First-principles data

At the WC level, CdSc2O4 [No. 227] shows an effective mass of electrons of 0.35 m₀.